Calculated properties

Ge3O4F4 (space group Pm) by r²SCAN+rVV10 -> V/N 11.8 Å3/atom
Sr2Ni3O6 (space group R-3c) by r²SCAN+U -> V/N 12.3 Å3/atom